{"formula": "tetragonal Ho3PON4", "sg": "I4/mcm", "xc": "HSE", "high-frequency dielectric constant": 5.90, "optical index n": 2.43, "linear birefringence": 0.020, "below-gap reflectance": 0.174, "electronic polarizability volume [Å³ per formula unit]": 15.5}
{"formula": "orthorhombic BiZnInS4 (bismuth zinc indium sulfide)", "sg": "Imma", "case": "holes", "xc": "HSE06 + spin-orbit coupling", "maximum PF/τ at 300 K [×10¹⁰ W/(m K² s)]": 27, "maximum PF/τ at 600 K [×10¹⁰ W/(m K² s)]": 51, "maximum PF/τ at 900 K [×10¹⁰ W/(m K² s)]": 67}